DFT results

hexagonal WS2 (0001)/monoclinic Te2O5 (001) junction / r2SCAN+rVV10 / work of separation 0.238 J/m² / shortest distance across 3.06 Å / interface dipole -0.262 eV
cubic BaF2 (111)/trigonal Mg3Sb2 (0001) junction / r2SCAN+rVV10 / work of separation 1.16 J/m² / shortest distance across 1.98 Å / interface dipole -1.86 eV